At the r2SCAN+SOC level, a (010) slab of BaIn2Ga [Amm2] (12.6 Å slab) shows a density of states within about 0.2 eV of the Fermi level of 0.419 states/eV per atom.
At the DFT (LDA) level, Ti4MoIr3 [I4/mmm] shows a density of states within about 0.2 eV of the Fermi level of 0.556 states/eV per atom.
At the HSE03+SOC level, a (100) slab of SrCaSi4 [I-4m2] (4.3 Å slab) shows a density of states within about 0.2 eV of the Fermi level of 0.528 states/eV per atom.
According to DFT (LDA), a (11-20) slab of TiCoSi4 [R-3m] (9.0 Å slab) has a density of states within about 0.2 eV of the Fermi level of 0.544 states/eV per atom.
According to DFT (r2SCAN), a (110) slab of VCo4Al5 [P4/mmm] (4.0 Å slab) has a density of states within about 0.2 eV of the Fermi level of 0.819 states/eV per atom.
At the HISS level, a (100) slab of GdFe2B2 [I4/mmm] (7.2 Å slab) shows a density of states within about 0.2 eV of the Fermi level of 0.139 states/eV per atom, a spin polarisation near the Fermi level of 99.98 % and a largest spin moment on one atom of 6.965 μB.
At the DFT (r2SCAN) level, a (010) slab of Sc3As2S [Immm] (5.3 Å slab) shows a density of states within about 0.2 eV of the Fermi level of 0.373 states/eV per atom.
According to TM, a (100) slab of NbIr8 [I4/mmm] (8.2 Å slab) has a density of states within about 0.2 eV of the Fermi level of 1.159 states/eV per atom.